DFT results

PBEsol+SOC gives molybdenum(VI) oxide [P6/mmm, #191] a density of states N(E) averaged over approximately E_F ± 0.2 eV of 0.172 states/eV per atom and an average v_F of 6.243 10⁵ m/s.
r2SCAN meta-GGA gives delta′-NbN [P63/mmc] (+2.25% shear strain between [0001] and [1-100]) a density of states N(E) averaged over approximately E_F ± 0.2 eV of 0.181 states/eV per atom, an average v_F of 4.547 10⁵ m/s, an energy difference ΔE with respect to the unstrained lattice of 3.506 meV per atom and a tangential stress of 4.692 GPa.
PET-OMat-S (machine-learned potential) gives RbYbSe2 [P63/mmc] a B_0 of 36 GPa.
SCAN gives BaAs2O6 [C2/c, #15] (uniaxial strain ε = +1.5% along [001]) a computed direct band gap of 3.621 eV.